Computed values

## orthorhombic Mn4Co3Ru [Pmmm]
r2SCAN results
wavelength of the dip in reflectivity: 650 nm
reflectance at the dip minimum: 45 %

## monoclinic Y2Sc3S6 [C2/m]
r2SCAN results
wavelength of the dip in reflectivity: 520 nm
reflectance at the dip minimum: 6 %

## orthorhombic YScNi2Zn [Imm2]
r2SCAN results
wavelength of the dip in reflectivity: 470 nm
reflectance at the dip minimum: 50 %

## orthorhombic CaSnGe [Cmcm]
r2SCAN results
wavelength of the dip in reflectivity: 430 nm
reflectance at the dip minimum: 46 %

## orthorhombic Ta14NbW [Cmmm]
r2SCAN results
wavelength of the dip in reflectivity: 560 nm
reflectance at the dip minimum: 39 %

## ScRh2In [Fm-3m]
r2SCAN results
wavelength of the dip in reflectivity: 560 nm
reflectance at the dip minimum: 37 %

## rhombohedral Sr4CaAl9 [R-3m]
r2SCAN results
wavelength of the dip in reflectivity: 610 nm
reflectance at the dip minimum: 54 %

## hexagonal Hf6RuGa2 [P-62m]
r2SCAN results
wavelength of the dip in reflectivity: 570 nm
reflectance at the dip minimum: 46 %

## monoclinic Cu7Al3 [C2/m]
r2SCAN results
wavelength of the dip in reflectivity: 600 nm
reflectance at the dip minimum: 52 %

## rhombohedral Sc4IrCu3 [R-3m]
r2SCAN results
wavelength of the dip in reflectivity: 400 nm
reflectance at the dip minimum: 32 %

## monoclinic Ca2YScS4 [P2/m]
r2SCAN results
wavelength of the dip in reflectivity: 480 nm
reflectance at the dip minimum: 5 %

## Ca4Bi2N [I4/mmm]
r2SCAN+rVV10 results
wavelength of the dip in reflectivity: 690 nm
reflectance at the dip minimum: 5 %

## tetragonal Nb2Ni2Rh [P4/mbm]
r2SCAN results
wavelength of the dip in reflectivity: 670 nm
reflectance at the dip minimum: 51 %

## orthorhombic Sc3IrB7 [Cmcm]
r2SCAN results
wavelength of the dip in reflectivity: 700 nm
reflectance at the dip minimum: 40 %

## Y2MgCu3 [P-3m1]
r2SCAN results
wavelength of the dip in reflectivity: 430 nm
reflectance at the dip minimum: 31 %

## Pt2AuGe4 [R-3m]
r2SCAN results
wavelength of the dip in reflectivity: 520 nm
reflectance at the dip minimum: 55 %